Q: What does r²SCAN give for Lu on Hf's site next to Sn on Hf's site in monoclinic HfO2 in P21/c (in its lowest form at each charge) (remark: not checked against measurements)?
A: The relaxation volume ΔV_rel of the -1 charge state, Fermi energy at the valence band edge is 6.5 Å3, the relaxation volume of the defect with charge -1, electron chemical potential at the CBM is 5.6 Å3, the biaxial strain coefficient of the formation energy ((001) plane, tensile strain positive) in charge state -1, Fermi energy at the valence-band maximum is -88 meV/% and the strain coefficient of the formation energy for uniaxial stress along [100], tension positive, charge state q = -1, EF = VBM is -73 meV/%.